According to r²SCAN, PdNiSi2 (Pmn2_1, No. 31) has a density of states N(E) averaged over approximately E_F ± 0.4 eV of 0.281 states/eV per atom.
At the GGA-PBEsol level, hcp Ru(10-10) (t_film = 18.6 Å) shows a surface energy per unit area of 3.45 J m⁻².
According to GGA-PBEsol, a neutral O interstitial in ZrTi3O8 (Cm) (36-atom cell) has a largest displacement of a host atom of 0.704 Å.
At the r²SCAN level, CuNi3(111) (Pm-3m, No. 221) (t_film = 4.0 Å) (remark: doubtful: it includes the strain energy of another functional's geometry) shows a surface energy per unit area of 1.96 J m⁻².